Simulation summary

Within MACE-MPA-0 (machine-learned potential), a manganese(II) selenide(001) slab [Fm3̄m] (5.1 Å film) is found to have a γ_surf of 0.20 J m⁻².
As measured, AlAs (F-43m) has a band gap of 2.2 eV (0 K). zincblende aluminium arsenide [F4̄3m] was studied in HSE06@PBE, where its computed energy band gap equals 2.09 eV.
Within LDA, As₄MoNb [P1] is found to have an electronic density of states near the Fermi level (within about 0.4 eV) of 0.409 states/eV per atom.
Within PET-OMat-S (machine-learned potential), substitutional Ga on the Si site (site 2 of 2) in alpha-trisilicon tetranitride [P31c] (1 in 12) is found to have an energy of substitution of 2.98 eV.
Within MACE-MPA-0 (machine-learned potential), the (100) surface of YSc4N5 [C2/m] (18.6 Å film) is found to have a γ_surf of 2.55 J m⁻².
Within WC, a MoSi₆W₂(001) slab [C2/m] (4.5 Å film) is found to have a workfunction of 4.70 eV.
B₂CoFeNi₂ [Fmm2] was studied in MACE-MPA-0 (machine-learned potential) (remark: without LO-TO splitting), where its highest phonon wavenumber at q = 0 (without LO–TO splitting) equals 510 1/cm.
Within PET-OMat-S (machine-learned potential), the (110) surface of KF [Fm-3m] (3.8 Å film) is found to have a γ_surf of 0.35 J m⁻².
Within LDA, an IrPd₂Rh(010) slab [C2/m] (6.8 Å film) (remark: doubtful: it includes the strain energy of another functional's geometry) is found to have a γ_surf of 2.90 J m⁻².
W substituting for Ta in ferroelectric LiTaO3 [R3c] (1 in 8) was studied in PBEsol (remark: doubtful), where its total spin magnetic moment of the cell equals 0.333 μ_B and its largest atomic spin magnetic moment equals 0.186 μ_B.
Within vdW-DF-cx, a freestanding sheet of HfSSe [P3m1] (2 layers) (remark: doubtful) is found to have an EA of 4.97 eV.
an AlAs₂In(101̄0) slab [P3̄m1] (10.0 Å film) was studied in PBEsol, where its electronic density of states near the Fermi level (within about 0.2 eV) equals 0.478 states/eV per atom.
Substitutional Bi on the Sn site in S₆Sn₂Ti [C2/m] (1 in 6) was studied in r²SCAN+rVV10, where its computed largest energy gap near the Fermi level equals 0.537 eV and its computed energy gap between occupied and unoccupied states equals 0.000 eV.
Within PBE+D3(BJ), FeS₂Te₂V [Cm] is found to have an E_form of -0.46 eV/atom.
AlAsIn₂P₂ [P3m1] was studied in HSEsol, where its computed largest energy gap near the Fermi level equals 1.217 eV and its computed energy gap between occupied and unoccupied states equals 1.217 eV.
Within PBEsol, a neutral Si vacancy (site 1 of 4) in SnSi4Ge5 [R3m] (30-atom cell, from the pure elements) is found to have a defect formation energy of 2.48 eV.
Within PBEsol, an AuScSi(112̄0) slab [P6̄m2] (8.4 Å film) is found to have an electronic density of states near the Fermi level (within about 0.2 eV) of 0.572 states/eV per atom.
Bi substituting for Se in WVS3Se [P3m1] (1 in 4) was studied in PBE+D3(BJ) (remark: doubtful), where its electronic density of states near the Fermi level (within about 0.4 eV) equals 0.518 states/eV per atom, its spin polarization around the Fermi energy equals -7.88 % and its total spin magnetic moment of the cell equals 1.122 μ_B.
Within PW91, a Si₄TaW(010) slab [Cmmm] (11.9 Å film) is found to have an electronic density of states near the Fermi level (within about 0.2 eV) of 0.408 states/eV per atom.
In the lab, CuGaS2 (I-42d) shows a static permittivity of 7.6. chalcopyrite copper gallium disulfide [I4̄2d] was studied in PBE (remark: doubtful), where its static k value equals 11.5.
Within PW91, an AgAl₃(010) slab [C2/m] (8.9 Å film) (remark: doubtful: it includes the strain energy of another functional's geometry) is found to have a γ_surf of 0.78 J m⁻².
In experiments on undoped GaN (zincblende, F-43m), the band gap is 3.23 eV (direct, modulated photoreflectance). Within revPBE, substitutional Pb on the Ga site in cubic gallium(III) nitride (1 in 27) is found to have a computed largest energy gap near the Fermi level of 1.277 eV and a computed energy gap between occupied and unoccupied states of 0.000 eV.
Neutral antisite S on the Se sublattice in Ge₃SSeTe [Cm] (24-atom cell, from the pure elements) was studied in PBEsol, where its defect formation energy equals -0.03 eV.
LuNbO₈ScTa [P2] was studied in PBE0, where its computed energy band gap equals 6.04 eV.